BaSi₆ON₈ in Imm2, #44, N on the O site (N_O), in the growth regime where the defect forms most readily / r²SCAN with HSE06 band edges / formation energy for EF in the middle of the band gap 0.51 eV